With r2SCAN0, we obtain for PtSnS₄ [Imma] a calculated minimum direct energy gap of 2.847 eV.
Calculations on Zn₄MgSe₃Te₂ [R3m] ((0001) in-plane biaxial strain of -1%) with HSE yield a calculated band gap of 1.53 eV.
Calculations on AlAuS₂ [Ibam] with LDA (remark: doubtful: it includes the strain energy of another functional's geometry) yield a formation energy from the elements of -0.75 eV per atom.
Calculations on Al₄SeS₃ [Cm] with MACE-MPA-0+D3(BJ) (machine-learned potential) yield a lowest Γ-point phonon frequency excluding acoustic modes (imaginary reported as negative) of 71.91 cm⁻¹.
With GGA-PBEsol, we obtain for Mg₃PBr₃ [Pm3̄m] an electron effective mass of 0.29 m_e.
With r²SCAN, we obtain for wurtzite BeO [P6₃mc] ((101̄0) in-plane biaxial strain of +1%) (remark: without LO-TO splitting) an ω_max(Γ) of 887 cm⁻¹. When unstrained BeO (bromellite, P63mc) is measured, the highest zone-centre phonon is 1097 cm⁻¹ (Raman).
With PET-OMAD-S+D3(BJ) (machine-learned potential), we obtain for C₂ClNO [P1̄] (pressure: 6 GPa) a lowest Γ-point phonon frequency excluding acoustic modes (imaginary reported as negative) of 112.7 cm⁻¹.
With r²SCAN, we obtain for AlCr₃ [Fm3̄m] (lattice parameters set to Co₃Al values) (remark: doubtful; without LO-TO splitting) an ω_max(Γ) of 449 cm⁻¹.
Calculations on BeZnO2 [I-42d] with DD-r2SCANH yield a calculated band gap of 5.78 eV.
Calculations on BiCaS₂Br [C2/m] with optB88-vdW yield a hole effective mass (harmonic mean over directions) of 2.102 m_e.
Calculations on Na₂N₃I [P4/mbm] with r²SCAN yield a formation energy from the elements of -0.59 eV per atom.
Calculations on Mn2WCo3Pt3Ni3 [P-1] with WC (remark: doubtful: it includes the strain energy of another functional's geometry) yield a formation energy from the elements of -0.14 eV per atom.
Calculations on CaHOAt [C2/m] with GGA-PBEsol yield a hole effective mass (harmonic mean over directions) of 0.662 m_e, a GH of 9.64 GPa, a Hill Young's modulus EH of 25.89 GPa, a Poisson's ratio νH in the Hill approximation of 0.343, a speed of sound (longitudinal, polycrystalline) of 2.798 km s⁻¹ and a polycrystalline shear wave velocity of 1.367 km s⁻¹.
With WC, we obtain for Al₃W [Pm3̄m] (lattice parameters set to TiAl₃ values) a calculated band gap of 0.00 eV.
Calculations on MoZr₃ [Imma] with HSEsol yield a cell volume per atom of 20.4 Å^3/atom.
Calculations on Ti3ReCo2 [P4/mmm] with RPA@r2SCAN yield a formation energy from the elements of -0.37 eV per atom.